DFT results

## TlLaOSe [P4/nmm]
r²SCAN results
net magnetic moment: 0.00 μB per atom

## K4ZnP2 [R-3m]
LAK results
net magnetic moment: 0.00 μB per atom

## MgAl2S4 [R-3m]
r2SCAN+rVV10 results
net magnetic moment: 0.00 μB per atom

## Ca2GdSiBr3 [P4/mmm]
r²SCAN results
remark: the magnetic order is undecided
net magnetic moment: 1.00 μB per atom

## TeO3 [R32]
GGA-PBE results
net magnetic moment: 0.00 μB per atom

## Mn7SiO12 [P4_2/nmc]
HSE06 results
net magnetic moment: 1.45 μB per atom

## Na2TaSbO6 [R-3]
HSE06 results
net magnetic moment: 0.00 μB per atom

## CoFeCl6 [R3]
r2SCAN+U results
net magnetic moment: 0.00 μB per atom

## NiSi3P4 [Fmm2]
GGA-PBE results
net magnetic moment: 0.00 μB per atom

## CuSnF6 [P-1]
GGA-PBE results
net magnetic moment: 0.12 μB per atom

## UOsSi [P6_3/mmc]
r²SCAN results
net magnetic moment: 0.00 μB per atom

## K2SnAs2S6 [P-3]
GGA-PBE results
net magnetic moment: 0.00 μB per atom

## KNaPtAs2 [P2_1/c]
r²SCAN results
net magnetic moment: 0.00 μB per atom

## GdScS3 [Pnma]
r²SCAN results
net magnetic moment: 0.00 μB per atom

## MgZrF6 [Imma]
r²SCAN results
net magnetic moment: 0.00 μB per atom

## Ti2AlSi [I4/mmm]
GGA-PBE results
net magnetic moment: 0.00 μB per atom